First-principles data

[r2SCAN+DMFT at 600 K with a fixed double counting, paramagnetic, from the conductivity under 0.5 eV] ZrNi5 (P6/mmm), double counting: fixed, kelvin: 600, wavelength: 633: plasma energy ħω_p from σ1(ω) below 0.5 eV in dynamical mean-field theory = 4.83 eV
[DFT-r2SCAN] CuZr4Se4S4 (F-43m): formation energy from the elements = -1.5 eV/atom
[DFT-HSE06] Mg₂OTe (P4/nmm, no. 129): theoretical minimum direct band gap = 3.23 eV, theoretical SOC-corrected band gap = 2.49 eV
[DFT-r2SCAN] K₂MnPt₉Si₅ (C2, no. 5): bulk elastic modulus = 116 GPa
[DFT-r2SCAN] HfTiRh₂ (I4/mmm, no. 139): volume per atom = 16 A^3/atom
[DFT-r2SCAN] pyrochlore Sc₂Ge₂O₇: shear modulus = 137 GPa, E-modulus = 344 GPa
[DFT-r2SCAN] Ag₃F₂(001) (C2/m, no. 12): r2SCAN-calculated energy of nondissociative adsorption of H₂ = -0.09 eV
[DFT-HSE06] SbC₂N₂F₅ (Cmcm, no. 63): theoretical band gap Eg = 6.3 eV
[derived from a search for surface states (r2SCAN)] InGaO₃ II: bulk bandgap retention at the surface with a semilocal functional = 67 %
[DFT-r2SCAN] CoFeV₆N₈(0001) (P3m1, no. 156): surface energy per unit area = 2.1 J m⁻²
[DFT-r2SCAN] Ta3Au2C2 (R-3m): calculated density = 15.96 g cm⁻³, decomposition energy (negative if stable) = 20 meV per atom, crystal binding energy relative to isolated atoms = 7.05 eV/atom, density of states at the Fermi level = 0.34 per eV per atom
[DFT-r2SCAN] TaMoB₃ (Cmcm, no. 63): calculated density = 10.69 g cm⁻³, decomposition energy (negative if stable) = 16 meV per atom, crystal binding energy relative to isolated atoms = 7.04 eV/atom, density of states at the Fermi level = 0.28 per eV per atom